HSE06+D3(BJ) gives Bi substituting for W (site 1 of 3) in NbW3Se7Te (space group P3m1) (1 in 9) a D(E) averaged from about 0.4 eV below to about 0.4 eV above E_F of 0.252 states/eV per atom.
As measured, Y5Ge3 (P63/mcm) has a = 8.49, c = 6.36 Å (D8_8). r2SCAN predicts that Y₅Ge₃ (space group P6₃/mcm) has an a-axis length of 8.493 Å and a c-axis length of 6.439 Å.
r2SCAN+D3(BJ) gives Cl replacing Te (site 1 of 2) in Sb₄Te₂Se (space group C2/m) (1 in every 12 substituted) an a-axis length of 7.359 Å, a length of lattice vector b of 4.265 Å, a c-axis length of 27.65 Å, an average distance from the dopant site to its 3 nearest neighbors of 2.986 Å and a volumetric strain based on volume per atom of -0.117 %.
r2SCAN+rVV10 predicts that Fe substituting for Cu in stannite Cu2ZnGeSe4 (space group I-42m) (1 in 8) has a ΔE_sub of 0.57 eV.